Simulation summary

InGaO3 (R3m, no. 160), temperature: 300, carriers: electrons, doping: 19 by r²SCAN's bands with HSE06's correction to the gap (without spin-orbit coupling) → theoretical energy gap Eg of the underlying band structure 3.15 eV
MgNH (P4/nmm), temperature: 300, carriers: electrons, doping: 19 by r²SCAN's bands with HSE06's correction to the gap (without spin-orbit coupling) → theoretical energy gap Eg of the underlying band structure 3.27 eV